First-principles data

compound  system  functional  remark  result
amorphous MoO3 with 4.1 OH/nm² (model of the native oxide on Mo)  tricarbonyl(trimethylenemethane)ruthenium adsorbed on a full inhibitor layer of 3-hexyne (bound by hexyne + H* → C6H11*; 2.7 per nm²), less one molecule per cell,, 1.46 nm² slab cell, gas phase at 10 Pa  transition-state theory on optB88-vdW//r2SCAN+rVV10  not checked against measurements; one patch of a glass that a learned potential made; with estimated vibrations  common logarithm of the fraction of sites occupied by the intact molecule at equilibrium at 250 °C, disregarding reactions -4.3
polar orthorhombic (Pca21) HfO2 with Mo on 12.5% of the cation sites and compensating vacancies on 6.25% of the cation sites  stress-free, one quasi-random Hf26Mo4O64 cell, uniform polarization reversal with the polar and spacer layers swapping roles  HSE06 on r2SCAN+rVV10 geometries  -  theoretical bandgap (at the transition state) 3.6 eV
gaseous AlMe(OEt)  name: ethoxo(methyl)aluminium  ωB97M-V//ωB97X-D3(BJ)  not checked against measurements  vertical ionization potential 7.12 eV; ionization energy (adiabatic) 6.18 eV; EA_v 0.84 eV; electron affinity (adiabatic) 1.17 eV; anion VDE 1.41 eV
pristine monoclinic HfO2(-111)  ligand transfer O* + TiF4 → O-TiF3* + F*, which hands F to a top Hf atom (originally bonded to 6 O), 1.31 nm^2 surface supercell  HSE06-D3(BJ)//r2SCAN+rVV10  not checked against measurements  adsorption energy before reaction (negative if bound) -2.98 eV; reaction energy with the separated reactants as the zero of energy -2.81 eV; energy change of reaction from isolated reactants to product, best site found -2.86 eV
α-cristobalite SiO2(101) with 4.9 single silanols per nm²  surface O atom (bonded to Si, and to Si of the adsorbate; level with the adsorbate-free surface's top heavy atom) beside the adsorbed product of the step O-H* + SiH2I2 → O-SiH2I* + HI, coverage 0.61 per nm²  r2SCAN ΔSCF on r2SCAN+rVV10 geometries  its lab check passed, but had no case like this; the product may have lower forms  BE(O 1s) relative to E_vac of the surface prior to adsorption (single-line experimental calibration) 538.05 eV; E_B(O 1s) − E_B(substrate O 1s) 0.08 eV; O 1s CLS in the initial-state approximation, relative to the substrate peak 0.15 eV; relaxation contribution to the O 1s chemical shift with respect to the substrate peak -0.07 eV
Ge-doped Pbcn HfO2 (25 cat.% Ge)  fully relaxed, single Hf24Ge8O64 SQS  DFT (r2SCAN)  not checked against measurements; the monoclinic phase is strongly distorted  ΔE relative to the monoclinic phase -0.5 meV per formula unit
gaseous SnH3Ph  name: trihydrido(phenyl)tin  binary-encounter-Bethe (BEB) theory on Hartree-Fock orbitals with an ωB97M-V threshold  not checked against measurements  electron-impact TICS at 10 eV 0.311 Å²; electron-impact TICS at 12 eV 1.11 Å²; electron-impact TICS at 15 eV 3.24 Å²; electron-impact TICS at 20 eV 7.10 Å²; electron-impact TICS at 30 eV 12.6 Å²; electron-impact TICS at 50 eV 16.8 Å²
erbium-doped HfO2 in the polar Pca2_1 phase, Er on 6.25% of cation sites with compensating V_O on 1.56% of O sites  0 GPa, Hf30Er2O63 quasirandom supercell, single configuration, single domain, 1-axis on the long axis, 3-axis on the polarization vector as defined from cubic fluorite  DFT (PBEsol)  not checked against measurements  elastic stiffness constant C44 85 GPa; elastic stiffness constant C55 81 GPa; elastic stiffness constant C66 118 GPa
N(CH3)3(ads) on Ni(111)  -  detailed balance with unit sticking on r2SCAN+rVV10//rev-vdW-DF2  the same calculation in rev-vdW-DF2 missed its lab check on binding energies  log10 k_des (s⁻¹) at 200 °C 4.0; log10 k_des (s⁻¹) at 300 °C 6.2; log10 k_des (s⁻¹) at 400 °C 7.7
InGaZnO4 in a low-density amorphous state at 5.53 g/cm³  O atom (bonded to 1 In, 1 Ga and 2 Zn at 1.84 to 2.47 Å), pristine, quenched model 2  HSE06 on r2SCAN geometries  such values missed their lab check; a learned potential made the glass  ¹⁷O C_Q 3.68 MHz
gaseous AlCl2(NC4H8)  name: dichloro(pyrrolidino)aluminium  r2SCAN-D4//ωB97X-D3(BJ)  not checked against measurements  ionization energy (adiabatic) 7.84 eV; electron affinity (adiabatic) 0.85 eV; anion VDE 1.89 eV
the reaction SiN(C(CH3)(NCH(CH3)2))(CH(CH3)2)* → iPr-amd* + Si* on Ni/Si-terminated NiSi(111)  iPr-amd: N,N'-diisopropylacetamidinate  harmonic transition-state theory on rev-vdW-DF2  this method missed its lab check on barriers; the barrier may be too low, as DFT didn't follow the whole path  200 °C forward rate constant, log10(k/s⁻¹) 4.0; 300 °C forward rate constant, log10(k/s⁻¹) 5.5; 400 °C forward rate constant, log10(k/s⁻¹) 6.6; log10(k_rev/s⁻¹) at 300 °C, per site at unit coverages 3.2
B/SiO2 (one atom on a pristine free-standing hexagonal bilayer)  where the atom lands  r2SCAN+rVV10  -  d_⊥ from the sheet midplane 2.60 Å; partial charge on B (Bader) -0.01 e; magnetic moment in the PAW sphere of B 0.38 μB; shortest guest–sheet B–O distance 2.69 Å; shortest guest–sheet B–Si distance 3.20 Å; displacement of the most displaced sheet atom 0.04 Å
reaction Ru(EtCp)* + O* → Ru* + cyclo[C(CH2CH3)CHCH(O)CHCH]* on Ru(10-11)  -  RPBE//rev-vdW-DF2  the path may rise further; only an estimate, as no saddle converged  energy barrier measured from the isolated adsorbed reactants 2.46 eV
CH3I(ads) on NbSi2(10-12) with Si termination  -  optB88-vdW//rev-vdW-DF2  the same calculation in rev-vdW-DF2 missed its lab check  adsorption energy E_ads (negative = bound) -0.69 eV; E_form (ref. CH4(g), HI(g), H2(g)) -0.06 eV
W (110), bare  reaction aniline → C6H6N* + H* (by C-H scission), 1.13 nm² slab cell, gas phase at 10 Pa  transition-state theory on r2SCAN+rVV10  this method missed its lab check on sticking probabilities; with estimated vibrations  log₁₀ of the Arrhenius prefactor for the surface reaction starting from the adsorbed state, in s⁻¹, at 250 °C 13.5; log10 k_fwd (k_fwd in s⁻¹, adsorbed reactant) at 250 °C 5.8
zinc blende Al0.67Sc0.33N with Ti on 4.17% of the cation sites and C on 4.17% of the anion sites  stress-free, one quasi-random Al30Sc16Ti2C2N46 cell  HSE06 on r2SCAN+rVV10 geometries  this method missed its lab check  theoretical bandgap (counting any defect levels) 3.4 eV
m-phase HfO2(001) on an amorphous SiO2 layer  O vacancy with 2 La in place of 2 Hf beside it (charge +2; 1.0 Å into the monoclinic HfO2 from the interface; nearest its centre are La at 1.7 Å, La at 1.8 Å and O at 2.1 Å) in a stack  PBEsol on HSE06 geometries  atoms' shifts narrowly missed their lab check; one small model of the interface  defect-induced O 1s core-level binding-energy shift without final-state effects, for an individual atom 3.0 Å from the defect centre 1.07 eV; defect-induced O 1s core-level binding-energy shift without final-state effects, for an individual atom 3.1 Å from the defect centre 3.66 eV; defect-induced Si 2p core-level binding-energy shift without final-state effects, for an individual atom 3.1 Å from the defect centre 0.66 eV; initial-state ΔBE(O 1s) due to the defect (single atom, lower ΔBE of 2 site types 3.3 Å from defect center) 0.43 eV; defect-induced chemical shift of the oxygen 1s binding energy (initial state, one atom, higher-valued of 2 environments at 3.3 Å from the defect centre) 0.67 eV; defect-induced Si 2p core-level binding-energy shift without final-state effects, for an individual atom 3.5 Å from the defect centre 0.74 eV
the aqueous cleavage of the Si-C bond of Si(CH3)3-CH3 (a cluster model of a low-k organosilicate) by OH⁻  3 further explicit waters, etchant at 1 mol/L, direct path with no adduct  ωB97M-V/SMD//B3LYP-D4  this method missed its lab check  ΔG(separated reactants → reactant complex) at 25 °C 28.5 kJ mol⁻¹; Gibbs energy of the transition state relative to the separated reactants (Si-O forms, Si-C breaks and 2 H transfers, 25 °C) 171.1 kJ/mol; G(product complex) − G(separated reactants) at 25 °C -80.0 kJ mol⁻¹
aqueous Ga-P scission with HBr as the etching species (GaCl2(H2O)-PH2 cluster for GaP)  with 3 extra waters treated explicitly, 1 mol L⁻¹ preassembled etchant, metal first coordinates the incoming group  ωB97M-V/SMD//B3LYP-D4  this method missed its lab check; the metal has fewer neighbors than in many solids, so may react far more easily than its film; the metal may hold too few waters; ωB97M-V's barriers on metals are below measured ones  effective activation Gibbs energy at 25 °C (maximum rise above the lowest preceding minimum, reactants included) 43.0 kJ mol⁻¹; per-bond log10 TST rate (rate in s⁻¹) for 1 M preassociated etchant at T = 25 °C 5.3
isolated Cu adatom on one pseudomorphic Cu layer grown on Ta(110)  -  r2SCAN+rVV10  the added element's arrangement is assumed  distance to the closest Cu atom at the transition state for the easiest surface hop 2.32 Å; z_TS − z_top(clean) for the lowest-barrier hop 0.24 Å; q_Bader at the saddle point of the easiest hop -0.32 e; absolute Hirshfeld spin moment of the adatom at the saddle point of the easiest hop 0.00 Bohr magnetons
an intermediate of the gas-phase ligand exchange BF3 + BCl3 → BClF2 + BCl2F  singlet, with both the old and the new bonds  ωB97X-D3(BJ)  -  B–F distance (bond broken in the reaction) 1.52 Å; MBO(B–F) for the bond broken during the reaction 0.68; B–Cl distance (bond broken in the reaction) 1.95 Å; MBO(B–Cl) for the bond broken during the reaction 0.80; B-Cl internuclear distance for the bond formed in going from reactants to products 2.02 Å; B-Cl MBO (bond formed on reaction) 0.70
[Rh(OH)4(H2O)2]- (solvent: water)  S = 0 state in an octahedral environment  B3LYP-D4/C-PCM with no outer waters  -  shortest Rh–OH bond length 1.995 Å; d_max(Rh–OH) 2.051 Å; Rh–O(water) bond distance 2.156 Å
reaction HfFCl3(g) + e⁻ → HfCl3(g) + F⁻(g)  -  ωB97M-V//ωB97X-D3(BJ)  not checked against measurements  0 K thermochemical threshold energy 3.52 eV